First-principles data

crystal & symmetry & method & near-Fermi-level density of states (DOS, window half-width ≈ 0.2 eV) [states/eV per atom] & average band velocity magnitude at E$_F$ [10⁵ m/s] \\
\hline
Sc-Ni-Cu-Zn compound ScNiCuZn & F-43m & HSE06 & 0.461 & 6.707 \\
Au-Ti-Al compound Au$_2$TiAl & Fm-3m & PBEsol & 0.582 & 4.256 \\